Simulation summary

Compound & Symmetry & Case & Theory & Remark & Result \\
\hline
Pt2AgZn & Pmm2 & - & WC & doubtful: it includes the strain energy of another functional's geometry & formation energy -0.19 eV/atom \\
SnPb$_2$CGe$_2$ & I$\bar{4}$m2 & - & DFT (PBEsol) & - & lowest zone-center optical phonon frequency (negative if imaginary) 33.87 1/cm \\
MgZnCdSe$_3$ & P1 & - & MACE-MPA-0 (machine-learned potential) & - & lowest zone-center optical phonon frequency (negative if imaginary) 41.03 1/cm \\
ordered Cs$_2$Se$_{0.5}$Te$_{0.5}$ & P4/mmm & - & DFT (PBEsol) & doubtful & harmonic mean of the directional hole effective masses 1.899 m_0 \\
ordered Cs$_{0.5}$K$_{0.5}$H & R3m & - & DD-RSH-CAM & - & calculated minimum direct band gap 5.242 eV \\
BeHg$_4$Se$_5$ & I$\bar{4}$ & - & HSE06 hybrid DFT & - & calculated bandgap 0.58 eV \\
PdIn$_2$ & Fm$\bar{3}$m & - & PET-OMAD-S (machine-learned potential) & - & compression modulus 82 GPa \\
Co4N & Pm-3m & +1.5% biaxial strain in the (111) plane & DFT (PBEsol) & without LO-TO splitting & top zone-centre optical mode 636 1/cm \\
Al$_5$N$_4$Sb & R3m & - & r2SCAN+D3(BJ) & - & calculated bandgap 0.00 eV \\
Rb$_2$Na$_4$Ag$_2$SO$_3$ & Pm & - & r2SCAN meta-GGA & - & static ε$_r$ 9.5 \\
HfCuGaAl & Pmmm & - & DFT (PBEsol) & - & electronic DOS in a window of about ±0.2 eV centered on the Fermi energy 0.329 states/eV per atom; mean Fermi velocity ⟨v$_F$⟩ 6.464 10⁵ m/s; isotropic shear modulus μ (Hill approximation) 76.57 GPa; VRH Young's modulus 191.6 GPa; Poisson's ratio (Voigt–Reuss–Hill average) 0.251; isotropic aggregate V$_P$ 5.038 km s⁻¹ \\
Ni$_5$Cu & P4/mmm & - & EAM (force field) & without LO-TO splitting & top zone-centre optical mode 315 1/cm \\
ScSb$_3$Se$_4$TeS & Pm & - & r2SCAN+D3(BJ)-ATM & - & electron effective mass 0.45 m_0 \\
ScHgZnAl & F$\bar{4}$3m & - & DFT-LDA & - & lowest zone-center optical phonon frequency (negative if imaginary) 110.1 1/cm \\
Hf$_2$MnRu & Fm$\bar{3}$m & - & rMS-RPBEl & - & average volume per atom 16.1 Å3/atom \\
In$_5$Ga$_2$Sb$_3$As$_4$ & R3m & -3.6% uniaxial strain along [0001], other dimensions held & HSE06 hybrid DFT & - & strain energy E$_s$ 12.89 meV/atom; axial stress under uniaxial loading (tensile positive) -4.024 GPa \\